cassiterite (SnO₂), Ir_Sn, charge +2, spin 1/2, about D2h symmetry, nucleus: Ir with 6 O at 1.87 to 1.95 Å, part of the defect and with the most spin; r²SCAN on HSE06 geometries (remark: transition-metal guests' couplings missed their lab check; the orbital term is left out, and may be large; the isotropic part lacks core polarization; in a test radical the isotropic part was over 25% off the all-electron value); anisotropic ¹⁹³Ir hyperfine constant b (A∥ = a + 2b) -16.9 MHz